Calculations on the (110) surface of ZrNbO4 in I41md (9.6 Å film) with HSE06 yield an electron affinity of 3.42 eV.
Calculations on Rb2SnAs2 in Ibam, No. 72 with r²SCAN yield a theoretical widest gap near the Fermi level of 1.196 eV and a theoretical gap between filled and empty levels of 1.196 eV.
With HSE06, we obtain for the (100) surface of CdHgOSe in Pca21 (16.7 Å film) an ionization potential of 5.82 eV.
With optB86b-vdW, we obtain for Ge_i (q = 0) in Ti4GeC2P in P-6m2, No. 187 (32-atom cell) a density of states within about 0.4 eV of the Fermi level of 0.440 states/eV per atom.
With PBEsol, we obtain for Hf2ZrN2O3 in Amm2 a formation energy of -2.75 eV/atom.
Calculations on In3Al2Ga2P2As5 in Cm, No. 8 with N12 yield a hole mass (harmonic mean over directions) of 0.152 m_e, a shear modulus (Hill average) of 38.75 GPa, a Young's modulus (Hill average) of 97.75 GPa, a highest zone-centre vibration of the computed cell of 426.1 cm⁻¹, a Poisson's ratio (Hill average) of 0.261 and a Vickers hardness (empirical estimate) of 5.851 GPa.
Calculations on the (100) facet of orthorhombic vanadium(V) oxide in Pmmn, No. 59 (8.8 Å film) with r2SCAN+D3(BJ) yield an ionization potential of 7.42 eV.
With PBEsol, we obtain for a neutral Zr vacancy in Zr2N in P-3m1 (27-atom cell) a density of states within about 0.4 eV of the Fermi level of 0.801 states/eV per atom.
Calculations on V_Ni (q = 0) in PtNi4 in I4/m, No. 87 (30-atom cell) with HSE06 (remark: doubtful: the cells may be in different spin or electronic states, so their differences needn't come from the stated change) yield a density of states within about 0.4 eV of the Fermi level of 0.303 states/eV per atom, a spin polarisation near the Fermi level of -36.26 %, a net spin moment of the cell of 23.78 μB and a largest spin moment on one atom of 1.194 μB.
With PBEsol, we obtain for Sr2ScZrO6 in P2_1/c, No. 14 a bulk modulus of 138 GPa.
Calculations on Au3Te6Br2Cl in P1, No. 1 with rVV10 yield a density of 7.005 g/cm³, a mean distance to the nearest neighbour of 2.797 Å, a lattice constant a of 6.351 Å, a lattice constant b of 7.154 Å, a lattice constant c of 8.889 Å and a mean distance from Cl to its nearest neighbour of 2.864 Å.
With LDA, we obtain for the (110) surface of Sc3PdNi2 in P4/mmm (9.0 Å film) a work function of 3.74 eV.
Calculations on a neutral Ga-on-Sc antisite (14-fold site) in Sc3Rh4Ga in R-3m (32-atom cell) with HSE03 yield a density of states within about 0.4 eV of the Fermi level of 0.268 states/eV per atom.
Calculations on the (10-11) facet of Sn4Bi2P in R-3m, No. 166 (11.0 Å film) with HSE06 yield a theoretical band gap of 0.00 eV.
Calculations on K2UBr6 in Fm-3m, No. 225 with PBEsol (remark: doubtful) yield a density of states within about 0.4 eV of the Fermi level of 0.828 states/eV per atom and a spin polarisation near the Fermi level of 99.74 %.
With r²SCAN, we obtain for Pd_Co (q = 0) in Co2PdNi5 in Pbam, No. 55 (32-atom cell) a density of states within about 0.4 eV of the Fermi level of 1.095 states/eV per atom, a spin polarisation near the Fermi level of -75.65 %, a net spin moment of the cell of 30.57 μB and a largest spin moment on one atom of 2.136 μB.